Co3Ag2Cu (P3m1), +1.6% biaxial strain in the (0001) plane, other dimensions held
functional: DFT (PBE)
density of states within about 0.4 eV of the Fermi level: 0.855 states/eV per atom
spin polarisation near the Fermi level: -61.74 %
largest spin moment on one atom: 1.770 μB
energy relative to the unstrained cell: 7.036 meV/atom
mean in-plane stress, positive in tension: 4.957 GPa

LiInSeTe (I212121), +1.5% biaxial strain in the (001) plane, other dimensions held
functional: MACE-MPA-0 (machine-learned potential)
energy relative to the unstrained cell: 2.324 meV/atom
mean in-plane stress, positive in tension: 0.793 GPa

Ba2HgMgO4 (P4/mmm)
functional: DFT (PBEsol)
remark: doubtful
hole mass (harmonic mean over directions): 1.600 m_e

SbNbTe4 (P-6m2), +1.2% uniaxial strain along [1-100]
functional: DFT (LDA)
volume: 27.3 Å³ per atom